{"formula": "MoTaW4", "sg": "Cmmm", "xc": "DFT (PBEsol)", "longitudinal wave velocity of the polycrystalline aggregate [km s⁻¹]": 5.233, "polycrystalline transverse sound velocity [km s⁻¹]": 2.811, "elastic-constant Debye temperature T_D [K]": 371.6}
{"formula": "LiTiPdIn", "sg": "F-43m", "xc": "SevenNet-l3i5 (machine-learned potential)", "longitudinal wave velocity of the polycrystalline aggregate [km s⁻¹]": 4.411, "polycrystalline transverse sound velocity [km s⁻¹]": 1.947, "elastic-constant Debye temperature T_D [K]": 258.8}
{"formula": "Ba4C3F", "sg": "Pm-3m", "xc": "SevenNet-0 (machine-learned potential)", "remark": "doubtful: the cell is unstable against strain in DFT", "longitudinal wave velocity of the polycrystalline aggregate [km s⁻¹]": 3.820, "polycrystalline transverse sound velocity [km s⁻¹]": 1.933, "elastic-constant Debye temperature T_D [K]": 217.9}
{"formula": "CrFe2Ir9", "sg": "P-3m1", "xc": "DFT (PBEsol)", "longitudinal wave velocity of the polycrystalline aggregate [km s⁻¹]": 5.237, "polycrystalline transverse sound velocity [km s⁻¹]": 3.264, "elastic-constant Debye temperature T_D [K]": 450.5}
{"formula": "Al4N3P", "sg": "Pm", "xc": "DFT (PBEsol)", "longitudinal wave velocity of the polycrystalline aggregate [km s⁻¹]": 9.336, "polycrystalline transverse sound velocity [km s⁻¹]": 5.215, "elastic-constant Debye temperature T_D [K]": 745.1}
{"formula": "CaLaPdAu", "sg": "F-43m", "xc": "MACE-MPA-0 (machine-learned potential)", "longitudinal wave velocity of the polycrystalline aggregate [km s⁻¹]": 3.181, "polycrystalline transverse sound velocity [km s⁻¹]": 1.526, "elastic-constant Debye temperature T_D [K]": 175.1}
{"formula": "MgHg2BeZn2S6", "sg": "Cm", "xc": "DFT (PBEsol)", "longitudinal wave velocity of the polycrystalline aggregate [km s⁻¹]": 4.497, "polycrystalline transverse sound velocity [km s⁻¹]": 2.243, "elastic-constant Debye temperature T_D [K]": 273.4}
{"formula": "MgBeGe2As2P2", "sg": "C2", "xc": "DFT (r2SCAN)", "longitudinal wave velocity of the polycrystalline aggregate [km s⁻¹]": 5.811, "polycrystalline transverse sound velocity [km s⁻¹]": 3.345, "elastic-constant Debye temperature T_D [K]": 401.5}
{"formula": "LuRu", "sg": "Pm-3m", "xc": "PET-OMAD-S (machine-learned potential)", "longitudinal wave velocity of the polycrystalline aggregate [km s⁻¹]": 3.956, "polycrystalline transverse sound velocity [km s⁻¹]": 2.024, "elastic-constant Debye temperature T_D [K]": 258.8}
{"formula": "BaSrMg2", "sg": "P4/mmm", "xc": "HSEsol", "longitudinal wave velocity of the polycrystalline aggregate [km s⁻¹]": 3.481, "polycrystalline transverse sound velocity [km s⁻¹]": 2.091, "elastic-constant Debye temperature T_D [K]": 204.2}
{"formula": "BeAlSiPN2", "sg": "Cc", "xc": "DFT (PBEsol)", "longitudinal wave velocity of the polycrystalline aggregate [km s⁻¹]": 9.875, "polycrystalline transverse sound velocity [km s⁻¹]": 5.721, "elastic-constant Debye temperature T_D [K]": 842.0}
{"formula": "CsRbLiAlH6", "sg": "P3m1", "xc": "DFT (PBEsol)", "longitudinal wave velocity of the polycrystalline aggregate [km s⁻¹]": 3.614, "polycrystalline transverse sound velocity [km s⁻¹]": 2.164, "elastic-constant Debye temperature T_D [K]": 289.8}